## Rh3In2Se2 [R-3m]
r2SCAN meta-GGA results
stiffness coefficient c11: 193 GPa
stiffness coefficient c12: 73.2 GPa
stiffness coefficient c13: 64.3 GPa
stiffness coefficient c33: 167 GPa
stiffness coefficient c44: 43.9 GPa
stiffness coefficient c14: -14.6 GPa

## tetragonal Rh2HfIn [I4/mmm]
r2SCAN meta-GGA results
shortest Rh–Hf bond length: 2.80 angstrom
shortest Rh–In bond length: 2.80 angstrom

## orthorhombic TlClO4 [Pnma]
r2SCAN meta-GGA results
formation energy from the elements: -0.33 eV/atom
observed: formation enthalpy -138 kJ/mol (orthorhombic, 298 K)

## tetragonal CaTi2Sb2O [P4/mmm]
r2SCAN meta-GGA results
Ti 3d electron count per atom (filled states): 2.7
band center ε_3d − EF of occupied Ti states: -2.53 eV
Sb 5s electron count per atom (filled states): 1.7
band center ε_5s − EF of occupied Sb states: -9.63 eV
Sb 5p electron count per atom (filled states): 4.2
band center ε_5p − EF of occupied Sb states: -2.78 eV

## Hf4RhIr2 [R-3m]
r2SCAN meta-GGA results
hyperbolic bandwidth: 0.00 eV
mean interband ε″ (800–2500 nm): 23

## CaSnO2S [P4mm]
r2SCAN meta-GGA results
in-plane electron effective mass m*ab: 0.23 m_0
electron effective mass along c: 0.17 m_0

## Zr6Bi2Te [Amm2]
r2SCAN meta-GGA results
real part ε1 of the complex permittivity for 633 nm light: -1.1
Im(ε) at 633 nm: 26

## tetragonal LaMg9Zn2 [I4_1/amd]
r2SCAN meta-GGA results
formation energy from the elements: -0.12 eV/atom

## tetragonal NaTl2TiF6 [I4/mmm]
HSE06 hybrid DFT results
calculated lowest direct bandgap: 2.66 eV
calculated band gap with SOC: 2.37 eV

## HfCr2Al4 [I4/mmm]
r2SCAN meta-GGA results
calculated band gap with SOC: 0.00 eV

## monoclinic Rb2SrP2O7 [C2/c]
r2SCAN meta-GGA results
stiffness coefficient c46: 1.7 GPa

## monoclinic Bi2ScRhO6 [P2_1/c]
r2SCAN meta-GGA results
stiffness coefficient c11: 253 GPa
stiffness coefficient c12: 156 GPa
stiffness coefficient c13: 115 GPa
stiffness coefficient c22: 264 GPa
stiffness coefficient c23: 124 GPa
stiffness coefficient c33: 294 GPa